Compound & Symmetry & Case & Theory & Result \\
\hline
LiCu$_4$Au$_3$ & P4/mmm, tetragonal & - & r²SCAN & crystal density 12.66 g cm⁻³; cohesive energy E$_c$ 3.53 eV per atom; electronic density of states at the Fermi level N(E$_F$) 0.259 per eV per atom \\
CsBi4Se7 & C2/m & - & r2SCAN+rVV10 & magnetic moment per atom 0.00 μB/atom \\
Cu$_{11}$Mn$_{13}$O$_{32}$ & C2/m, monoclinic & - & r2SCAN+U & atomic volume 10.3 Å3/atom \\
Ag$_3$PS$_4$ & Pmn2$_1$, orthorhombic & (010) surface & r2SCAN+rVV10 & IP 5.63 eV \\